First-principles data

diffusion of chlorine along the Σ3 (112)[1-10] symmetrical tilt grain boundary in body-centered cubic tungsten was studied in r2SCAN meta-GGA (remark: this method missed its lab check; may depend on the cell's width; metastable, as the host can rebuild around the defect), where its activation energy in the easiest direction minus the bulk value equals -0.64 eV and its activation energy of the triple product sδD_gb minus that of bulk diffusion (easiest direction) equals -1.51 eV.